Calculated properties

- Si, substitutional Pt dopant paired with a substitutional Sb dopant (Pt_{Si}–Sb_{Si}), total spin moment of 0 μB in the +1 charge state and 1 μB in the 0 charge state: HSE06 hybrid DFT (remark: from an extrapolated curve; such barriers missed their lab check, and real ones can be far lower) electron capture barrier E_b (classical, CCD, initial charge state q = +1) 0.39 eV, classical barrier for hole capture at charge state 0 (configuration-coordinate diagram) 0.31 eV